Calculated properties

B2GP-PLYP-D3(BJ)//ωB97X-D3(BJ) gives electron-impact ion-pair formation from gas-phase TiF(NH3) producing TiF⁻ and NH3⁺ (remark: not checked against measurements; a ground state's spin is unsure) a 0 K thermochemical limit for the reaction of 10.08 eV.

harmonic transition-state theory on optB88-vdW//rev-vdW-DF2 predicts that the reaction Ir(C2H4)2(acac)* → Ir(C2H4)(acac)* + C2H4* on Ir(111) (acac: acetylacetonate) (remark: the same calculation in rev-vdW-DF2 missed its lab check on barriers; it probably has a faster way to split; DFT didn't follow the whole path) has a log10 of the forward rate constant in s⁻¹ at 200 °C of 8.2, a log10 of the forward rate constant in s⁻¹ at 300 °C of 9.0, a log10 of the forward rate constant in s⁻¹ at 400 °C of 9.6, a log10(k_rev/s⁻¹) at 300 °C, per site at unit coverages of 1.9 and a log₁₀ of the surface reaction probability per collision from the gas phase at 300 °C of 0.0.

rev-vdW-DF2//r²SCAN+rVV10 predicts that H2O adsorbed on bare amorphous HfO2 (coverage 0.84 per nm², intact) (remark: not checked against measurements; one small patch, and a learned potential made the glass; at best metastable, as a reacted form is lower in r2SCAN+rVV10) has an adsorption energy E_ads (negative = exothermic) of -1.58 eV.

r2SCAN gives Cl replacing O in the W(110) / a-Al2O3 / W(110) stack with 6.2 O atoms per nm² in excess (1.8 Å from the outermost atomic plane of the electrode at interface 1, coordinated by 1 Al and 3 W, 8.8×10¹³ cm⁻²) (remark: one site in one model; the defect moves or rebonds away from this site) a Cl–W bond length, the shortest bond of the Cl atom of 2.37 Å.

HSE06-D3//r²SCAN+rVV10 gives AlCl3 adsorbed on fluorinated bixbyite In2O3(111) with 10.1 F per nm² (0.56 intact molecules per nm²) (remark: not checked against measurements; one of several forms of this termination; counts from the monomer, though the vapour can be largely dimers; a bond of the surface opens) an adsorption energy E_ads (negative = exothermic) of -2.89 eV.

r²SCAN+rVV10 predicts that (001)-oriented polar orthorhombic Hf0.5Zr0.5O2 (space group Pca2_1) between short-circuited titanium-terminated TiN(111) electrodes (8 cation planes thick, ordered alloy, rock-salt TiN strained to fit the film, abrupt single-domain model, polarization counted from cubic fluorite, with 1/2 O added for each outermost cation at its top interface, polarized away from the top interface, planes counted from the interface that the polarization points away from) (remark: not checked against measurements; the film became distorted at an interface) has a DOS(E_F) of cation plane 7 of 0.071 per eV per cation and a DOS(E_F) of cation plane 8 of 0.37 per eV per cation.

a collision-limit estimate on r²SCAN-D4//PBE0-D3(BJ) predicts that the gas-phase reaction SnH(NMe2)3 → SnH(NMe2)2 + NMe2 (remark: not checked against measurements) has an upper-bound log10 k(p→∞) at 200 °C, with k in s⁻¹ of -1.7, an upper-bound log10 k(p→∞) at 300 °C, with k in s⁻¹ of 2.2 and an upper-bound log10 k(p→∞) at 400 °C, with k in s⁻¹ of 4.9.

transition-state theory on r²SCAN+rVV10 predicts that the reaction SiHCl* → Si* + HCl(g) (elimination from an adsorbed fragment; the group's Cl leaves with one of its own H atoms) bridging the two atoms of one dimer (Si and Si) on 2×1-reconstructed Si(001), otherwise H-terminated (slab model with a 2.36 nm² lateral cell) (remark: not checked against measurements) has a log10 of the rate constant in s⁻¹ at 400 °C of -5.2, a log10 of the rate constant in s⁻¹ at 600 °C of -0.8, a log10 of the rate constant in s⁻¹ at 800 °C of 2.0 and a log10 of the rate constant in s⁻¹ at 1000 °C of 3.9.

optB88-vdW//r²SCAN+rVV10 predicts that the reaction Mo(MeCp)(CO)2(NO) → Mo(MeCp)(CO)(NO)* + CO* (Mo(MeCp)(CO)2(NO) = dicarbonyl(methylcyclopentadienyl)(nitrosyl)molybdenum) at a full inhibitor layer of acetic acid (bound by AcOH → C2H3O2* + ½ H2; 7.4 per nm²) on clean (110) facet of W (1.48 nm² of surface per supercell) (remark: not checked against measurements; the inhibitors move aside, over an unknown barrier) has a transition-state energy relative to the separated reactants of 1.44 eV, an activation energy E_a referenced to the adsorbed state of 2.09 eV and an inhibitor-induced shift in transition-state energy (inhibited minus uninhibited surface, each at its best site) of 7.01 eV.

r²SCAN on r²SCAN+rVV10 geometries gives a free-standing (010) slab of polar orthorhombic (Pca21) Hf0.5Zr0.5O2 with 6 cation layers (polar axis: c, ordering: alternate Hf and Zr planes, adsorbate loading per face: 2 H2O per 27 Å²) (remark: not checked against measurements) an energy with respect to the bulk monoclinic (P21/c) phase and isolated H2O at 0 K of 16.9 meV per cation and a bulk energy of the parent phase with respect to monoclinic P21/c bulk of 54.6 meV per cation.

r2SCAN gives diffusion of interstitial F in Ti2N (#136) (remark: not checked against measurements) a migration energy for three-dimensional diffusion excluding zero-point energy of 2.22 eV and a ZPE-corrected migration barrier for 3D diffusion of 2.25 eV.

r²SCAN-D4//ωB97X-D3(BJ) gives the gas-phase dissociative electron attachment e⁻ + GeH3(OiPr) → GeH2(OiPr)⁻ + H (remark: not checked against measurements) a 0 K thermochemical limit for the reaction of 1.59 eV.

HSE06 gives interstitial H in wurtzite GaN (P63mc) (net spin 1 μB at charge 0 and 0 μB at charge -1) (remark: one charge is never the lowest (negative U); such values missed their lab check) a Franck–Condon relaxation energy in charge state 0 after a vertical transition from charge state -1 of 0.88 eV, a S (q = 0, from the q = -1 geometry) of 21, a ħω_eff, charge state q = 0, along the 0/-1 configuration coordinate of 37 meV, a Franck–Condon relaxation energy in charge state -1 after a vertical transition from charge state 0 of 1.06 eV, a S (q = -1, from the q = 0 geometry) of 23 and a ħω_eff, charge state q = -1, along the 0/-1 configuration coordinate of 44 meV.

transition-state theory on r²SCAN+rVV10 gives the reaction MoCl5 → MoCl4* + Cl* at a full inhibitor layer of acetic acid (bound by AcOH + OH* → C2H3O2* + H2O; 5.7 per nm²), less one molecule per cell, on wurtzite-type CoO(0001) surface with a bridging OH coverage of 5.7 nm⁻² (model of the native oxide of Co) (1.40 nm² supercell, gas pressure 10 Pa) (remark: not checked against measurements; from a constrained structure, not a true saddle; its electronic state is in doubt; the rate leaves out the wait in a deeper state, so may be far too fast; the top may be a constrained point on the way into the layer; with estimated vibrations) an Arrhenius activation energy at 400 °C, relative to the adsorbed state of 0.40 eV, a log10 of the forward prefactor in s⁻¹ at 400 °C, with the adsorbed state as the initial state of 13.2, a base-10 logarithm of the unimolecular rate constant from the adsorbed state in s⁻¹ at 400 °C of 10.2 and a lg of the reactive collision probability at the surface at 400 °C of 0.0.

r2SCAN gives a Zn atom (bonded to 5 O; 3.46 Å from the defect) at an O vacancy holding two H (charge +2; as one H on metal and a hydroxyl; the missing O was bonded to 2 In and 1 Ga; nearest metals In at 2.1 Å, In at 2.4 Å, Ga at 2.4 Å, Ga at 3.2 Å and Zn at 3.5 Å) in amorphous In-Ga-Zn-O (In:Ga:Zn = 3:1:2) (remark: not checked against measurements; a learned potential made the glass; without the cell's charged background, about 0.2 eV higher per unit of positive charge; with the core hole its sign may differ) a Zn 1s XPS binding energy shift (initial-state approximation) referenced to the mean of all Zn sites in the defect-free film of -0.02 eV and a Zn 1s binding energy shift without final-state effects, relative to the same atom in the absence of the defect of 0.09 eV.

RPBE predicts that Ti in fcc Al (at the Σ3 (112)[1-10] STGB) (solute coverage 1.28 atoms/nm²) (remark: the same calculation in r2SCAN missed its lab check) has an energy change on moving the solute from its most stable bulk Al site to the most stable segregation site (negative if bound) of -0.12 eV.